DFT results

* amorphous InGaZnO4 (cooled at 3 K/ps), Ga atom (bonded to 4 O; 3.61 Å from the defect) at interstitial H (charge -1; as H on metal; nearest metals In at 1.7 Å, Zn at 2.5 Å, Ga at 2.7 Å, Ga at 2.7 Å and Ga at 3.6 Å): LAK on r²SCAN geometries (remark: such values missed their lab check; a learned potential made the glass; usually not the lowest form at this charge; includes a lasting rearrangement of the glass) ⁷¹Ga C_Q 18.2 MHz